Fe3Sb(PO4)4 (Pm)
functional: HSE06
calculated VBM–CBM gap: 0.24 eV

SrBiO2(NO3) (Cm, monoclinic)
functional: r2SCAN
mh at 3° to [001]: 1.9 m₀
hole effective mass along [010]: 2.4 m₀
hole effective mass at 3° from the normal to the bc plane: 3.0 m₀

CoTeSe (P3m1, trigonal)
functional: r²SCAN+rVV10
absorption cross section per unit volume of a small sphere in water from 400 to 700 nm: 18 μm²/μm³
absorption cross section per unit volume of a small sphere in water from 700 to 1350 nm: 6.6 μm²/μm³

Y4CuS3 (Cmmm)
functional: r2SCAN
absorption cross section per unit volume of a small sphere in water from 400 to 700 nm: 30 μm²/μm³
absorption cross section per unit volume of a small sphere in water from 700 to 1350 nm: 9.2 μm²/μm³